First-principles data

## Ag2PtPdBa8 in No. 10
r2SCAN results
theoretical band gap with SOC: 0.00 eV